Calculations on an O atom (bonded to 1 In and 2 Ga; 3.61 Å from the defect) at interstitial H (charge -1; as H on metal; nearest metals In at 1.9 Å, In at 2.0 Å, Ga at 3.2 Å, Ga at 3.2 Å and In at 3.5 Å) in non-crystalline In-Ga oxide of metal composition In:Ga = 1:2 with HSE06 on r2SCAN geometries (remark: such values missed their lab check; a learned potential made the glass; usually not the lowest form at this charge; includes a lasting rearrangement of the glass) yield a C_Q(¹⁷O) of 5.56 MHz.

With DFT (r2SCAN), we obtain for an O atom (bonded to 1 In and 2 Ga; 2.82 Å from the defect) at interstitial H (charge -1; as a hydroxyl; nearest metals Ga at 2.4 Å, Zn at 2.6 Å, In at 2.8 Å, Ga at 3.0 Å and Ga at 3.1 Å) in amorphous InGaZnO_x (In/Ga/Zn molar ratio 2/3/1) (remark: such values missed their lab check; a learned potential made the glass; metals trap two of the electrons, and in HSE06 such forms are almost never as stable as charge +1; includes a lasting rearrangement of the glass) a C_Q(¹⁷O) of 3.61 MHz and an asymmetry parameter η of the electric field gradient tensor of 0.70.

Calculations on an O atom (bonded to 1 In and 2 Ga; 3.61 Å from the defect) at an O vacancy holding one H (charge +1; as H on metal; the missing O was bonded to 1 In and 2 Ga; nearest metals Ga at 2.0 Å, In at 2.1 Å, Ga at 2.2 Å, Ga at 3.1 Å and In at 3.6 Å) in amorphous InGaZnO_x (In/Ga/Zn molar ratio 1/4/1) with DFT (r2SCAN) (remark: such values missed their lab check; a learned potential made the glass) yield a C_Q(¹⁷O) of 4.59 MHz and an asymmetry parameter η of the electric field gradient tensor of 0.67.

With HSE06 on r2SCAN geometries, we obtain for an O atom (bonded to 1 In, 1 Ga and 2 Zn; 2.62 Å from the defect) at an O vacancy holding one H (charge -1; as H on metal; the missing O was bonded to 1 In, 1 Ga and 2 Zn; nearest metals Ga at 1.8 Å, Zn at 1.8 Å, In at 2.4 Å, Zn at 2.4 Å and Ga at 2.6 Å) in amorphous InGaZnO_x (In/Ga/Zn molar ratio 3/2/1) (remark: such values missed their lab check; a learned potential made the glass; it may ionize in a larger cell; metals trap two of the electrons, and in HSE06 such forms are almost never as stable as charge +1) a C_Q(¹⁷O) of 1.76 MHz.

Calculations on an O atom (bonded to 2 Ga and 2 Zn at 1.87 to 2.10 Å) in non-crystalline Ga-Zn oxide of metal composition Ga:Zn = 1:2 (quenched structure 7, no defects) with LAK on r2SCAN geometries (remark: such values missed their lab check; a learned potential made the glass) yield a C_Q(¹⁷O) of -2.52 MHz.

With LAK on r2SCAN geometries, we obtain for an O atom (bonded to 2 Ga; 3.95 Å from the defect) at an O vacancy (charge +2; the missing O was bonded to 3 Ga and 1 Zn; nearest metals Zn at 2.3 Å, Ga at 2.4 Å, Ga at 2.5 Å, Ga at 2.6 Å and Ga at 3.2 Å) in non-crystalline Ga-Zn oxide of metal composition Ga:Zn = 5:1 (remark: such values missed their lab check; a learned potential made the glass; includes a lasting rearrangement of the glass; the sign means little, as η is near 1) a C_Q(¹⁷O) of 4.83 MHz.

With DFT (r2SCAN), we obtain for an O atom (bonded to 2 Ga and 2 Zn; 2.99 Å from the defect) at interstitial H (charge +1; as a hydroxyl; nearest metals Zn at 2.2 Å, Zn at 2.5 Å, Ga at 2.7 Å, Zn at 2.7 Å and Ga at 2.8 Å) in non-crystalline Ga-Zn oxide of metal composition Ga:Zn = 1:1 (remark: such values missed their lab check; a learned potential made the glass; includes a lasting rearrangement of the glass; the sign means little, as η is near 1) a C_Q(¹⁷O) of -2.91 MHz and an asymmetry parameter η of the electric field gradient tensor of 0.91.

With DFT (r2SCAN), we obtain for an O atom (bonded to 2 In and 2 Ga; 3.31 Å from the defect) at an O vacancy (charge 0; the missing O was bonded to 1 In and 2 Ga; nearest metals In at 1.5 Å, Ga at 1.9 Å, In at 3.2 Å, Ga at 3.2 Å and Ga at 3.4 Å) in non-crystalline In-Ga oxide of metal composition In:Ga = 2:1 (remark: such values missed their lab check; a learned potential made the glass; includes a lasting rearrangement of the glass) a C_Q(¹⁷O) of -2.50 MHz and an asymmetry parameter η of the electric field gradient tensor of 0.87.

With LAK on r2SCAN geometries, we obtain for an O atom (bonded to 3 Ga at 1.90 to 2.12 Å) in amorphous Ga2O3 (defect-free, quenched sample 7) (remark: such values missed their lab check; a learned potential made the glass) a C_Q(¹⁷O) of 5.01 MHz.

With r2SCAN with semicore states, we obtain for an O atom (bonded to 3 Ga at 1.84 to 1.96 Å) in amorphous In-Ga oxide (In:Ga = 1:5) (defect-free, quenched sample 8) (remark: such values missed their lab check; a learned potential made the glass) a C_Q(¹⁷O) of 6.20 MHz.